Task: estimate the r2SCAN+rVV10 result for CsInBr2Cl (I4/mmm).
Answer: formation enthalpy -1.5 eV atom⁻¹

Q: What does r2SCAN give for AlVO<sub>4</sub> (I4<sub>1</sub>/a, no. 88)?
A: The static relative permittivity is 7.

Q: What does r2SCAN+U give for ScWO4 (Cmmm)?
A: The formation enthalpy is -2.9 eV atom⁻¹.

Q: What does phonons alone in PBEsol, at 300 K give for Li<sub>2</sub>BaMg<sub>2</sub>Si<sub>2</sub> (R-3m, no. 166)?
A: The electronic mean free path ℓ at T = 300 K is 13.5 nm.

Task: estimate the r2SCAN result for Tl<sub>2</sub>Pb<sub>2</sub>BeO<sub>4</sub> (C2, no. 5).
Answer: magnetic moment 0.0 μB/atom

Task: estimate the r2SCAN+rVV10 result for Ba4Hg2Te3 (P-3m1).
Answer: density 6.20 g cm⁻³, energy relative to competing phases 47 meV/atom, E<sub>coh</sub> 3.55 eV atom⁻¹ and density of states at the Fermi level 0.31 per eV per atom

Q: What does r2SCAN+rVV10 give for IrIBr<sub>2</sub> (C2/m, no. 12)?
A: The magnetic moment is 0.0 μB/atom.

Task: estimate the HSE06 result for Ho<sub>2</sub>CrO<sub>6</sub> (C2/c, no. 15) (remark: 4f levels left out).
Answer: calculated energy gap 3.0 eV